{"compound": "Ga₈Tc₃Th₃", "space_group": "Immm, #71", "method": "r2SCAN meta-GGA", "density [g/cm^3]": 9.73, "ΔE vs. competing phases [meV per atom]": 95, "cohesive energy of the solid [eV atom⁻¹]": 4.71, "Fermi-level density of states [per eV per atom]": 0.50}
{"compound": "SrSbSe2I", "space_group": "Pnma", "method": "r2SCAN meta-GGA", "net magnetic moment μ [μB per atom]": 0.00}
{"compound": "Ga₂Ag₇Ca₃", "space_group": "R-3m, #166", "method": "r2SCAN meta-GGA", "formation enthalpy [eV atom⁻¹]": -0.25}
{"compound": "YTeSe", "space_group": "Cmcm, #63", "method": "r2SCAN+rVV10", "spectral width of the transparent region above the lowest plasmon frequency [eV]": 0.00, "width of the spectral range with hyperbolic behavior [eV]": 1.80, "CIE 1976 a,b chroma": 11, "lightness L*": 63, "redness (a*)": 10, "b*": 5}
{"compound": "RhH", "space_group": "F-43m, #216", "method": "r2SCAN meta-GGA", "largest atom-resolved magnetic moment [μB]": 0.50, "magnetic polarization J [T]": 0.44, "modulus of the electron spin polarization P(E_F) [%]": 62, "energy of the lowest non-ferromagnetic order relative to the ferromagnetic state [meV per magnetic atom]": 39.4}
{"compound": "Bi₁₂PoO₂₀", "space_group": "I23, #197", "method": "r2SCAN meta-GGA", "maximum eigenvalue of the hole effective-mass tensor [mₑ]": 22.6, "separation ΔE between the top valence band and the next lower band at the hole band edge [eV]": 0.65, "minimum CB to CB+1 separation ΔE_min around the CBM [eV]": 0.00, "smallest energy separation to the next band among states near the valence band maximum [eV]": 0.22, "magnitude of the exchange splitting of the conduction band edge [eV]": 0.00, "abs(E_v↑ − E_v↓) [eV]": 0.00}
{"compound": "Al₂Zn₂Ca", "space_group": "I4/mmm, #139", "method": "r2SCAN+rVV10", "atomic volume [Å^3/atom]": 18.8}
{"compound": "CaSiH", "space_group": "P-3m1, #164", "method": "r2SCAN+rVV10", "formation enthalpy [eV atom⁻¹]": -0.42}
{"compound": "AlRhNbLi", "space_group": "P4/nmm, #129", "method": "r2SCAN meta-GGA", "atomic volume [Å^3/atom]": 15.8}
{"compound": "Cs3KHBr5", "space_group": "P63/m", "method": "r2SCAN+rVV10", "net magnetic moment μ [μB per atom]": 0.00}
{"compound": "K5Hg3", "space_group": "P63/mcm", "method": "r2SCAN+rVV10", "density [g/cm^3]": 4.07, "cohesive energy of the solid [eV atom⁻¹]": 0.99, "Fermi-level density of states [per eV per atom]": 0.521}
{"compound": "NaK₂Sb", "space_group": "Cmcm, #63", "method": "HSE06 hybrid DFT", "calculated direct gap E_g^dir [eV]": 0.83, "density [g/cm^3]": 2.34, "ΔE vs. competing phases [meV per atom]": 51}